Simulation summary

C8H9NSe [P-1, No. 2], at 0.5 GPa
functional: rVV10
volume: 9.9 Å³/atom

Cu2MgGeS2Se2 [C2, No. 5]
functional: DFT-LDA
reciprocal of the direction-averaged inverse hole effective mass: 0.217 mₑ

Mn2Co5Pt [P4mm, No. 99], +3% biaxial strain in the (110) plane, other dimensions held
functional: r2SCAN meta-GGA
electronic DOS in a window of about ±0.2 eV centered on the Fermi energy: 0.687 states/eV per atom
DOS spin polarization near EF: -57.66 %
max. atomic spin moment ms: 3.775 μB

V2MoO6 [P-31m, No. 162]
functional: HSE06 hybrid DFT
calculated bandgap: 0.00 eV